DFT results

We ran r2SCAN + harmonic transition-state theory on C hopping between interstitial positions in cubic WN (tungsten mononitride) (Pm-3m) (via kick-out of N by C, p(CH4) = p(H2) = 1 bar, assuming the dilute limit and no compound formation) (remark: not checked against measurements; a lower path may have been missed; reaching this path from the most stable site may cost more; beyond the dilute limit, so only a formal value) and found that its log10 P (permeability in atoms/m/s, T = 800 °C) is -3.5. When B hopping between interstitial positions in cubic CoSi (cobalt monosilicide) (P213) (P_B2H6 = P_H2 = 1 bar, hypothetical dilute solution with compound formation suppressed) is calculated with r2SCAN + harmonic transition-state theory (remark: not checked against measurements), the log10 P (permeability in atoms/m/s, T = 100 °C) is -33.1, the log10 P (permeability in atoms/m/s, T = 400 °C) is -5.9 and the log10 P (permeability in atoms/m/s, T = 800 °C) is 6.8. When O migration by the interstitial mechanism in Ti3SiC2 (P63/mmc) (at rest O takes a site of C and pushes that atom out, in the fastest direction, within the (001) plane, under 1 bar of O2, as if the solution stayed dilute and no compound formed) is calculated with r2SCAN + harmonic transition-state theory (remark: not checked against measurements; the lowest interstitial has a host atom off its site, which may take a high barrier to reach; reaching this path from the most stable site may cost more; beyond the dilute limit, so only a formal value), the log10 P (permeability in atoms/m/s, T = 100 °C) is 38.4, the log10 P (permeability in atoms/m/s, T = 400 °C) is 29.2 and the log10 P (permeability in atoms/m/s, T = 800 °C) is 25.0. We ran RPBE + harmonic transition-state theory on rescaled r2SCAN geometries and vibrations on F migration by the interstitial mechanism in Ti5Si3 (P63/mcm) (in the fastest direction, along [001], under 1 bar each of HF and H2, as if the solution stayed dilute and no compound formed) (remark: not checked against measurements; beyond the dilute limit, so only a formal value) and found that its log10 P (permeability in atoms/m/s, T = 100 °C) is 6.2, its log10 P (permeability in atoms/m/s, T = 400 °C) is 11.0 and its log10 P (permeability in atoms/m/s, T = 800 °C) is 13.3.